Computed values

| Crystal | Space group | Functional | Remark | Mixing energy relative to MgCdZn2Te4 and MgCdZn2Se4 in the R3m structure [meV per atom] |
|---|---|---|---|---|
| Mg2Cd2Zn4Te5Se3 | No. 6 | SOGGA | doubtful: it includes the strain energy of another functional's geometry | 9.607 |
| MgCdZn2TeSe3 | No. 6 | PBEsol | - | 34.23 |